## Sn2Ge3C in P3m1
MGGAC results
density of states within about 0.2 eV of the Fermi level: 0.077 states/eV per atom

## Cr4N in Fdd2, (010) surface, 9.2 Å film
r²SCAN results
density of states within about 0.2 eV of the Fermi level: 0.874 states/eV per atom

## EuAu2Ge2 in I4/mmm, (100) surface, 4.4 Å film
HSE results
density of states within about 0.2 eV of the Fermi level: 0.410 states/eV per atom
spin polarisation near the Fermi level: 5.78 %
largest spin moment on one atom: 7.023 μB

## RuNiGeSi (100) in P2_1, monoclinic, slab thickness = 4.6 Å
GGA-PBEsol results
density of states within about 0.2 eV of the Fermi level: 0.693 states/eV per atom

## InAu3Sn (100) in Pmmn, orthorhombic, slab thickness = 11.1 Å
PBEsol+D3(BJ) results
remark: doubtful
density of states within about 0.2 eV of the Fermi level: 0.438 states/eV per atom

## LiVF4 in Cmmm, orthorhombic
LDA results
density of states within about 0.2 eV of the Fermi level: 0.749 states/eV per atom
spin polarisation near the Fermi level: 100 %
largest spin moment on one atom: 1.468 μB

## V8W (101) in I4/mmm, tetragonal, slab thickness = 11.3 Å
HSEsol results
density of states within about 0.2 eV of the Fermi level: 0.859 states/eV per atom

## Cr2B, (010) film, thickness of about 7 Å, with substitution of the outermost Cr by Mn
GGA-PBEsol results
remark: doubtful
density of states within about 0.2 eV of the Fermi level: 0.977 states/eV per atom
spin polarisation near the Fermi level: -8.53 %
largest spin moment on one atom: 2.354 μB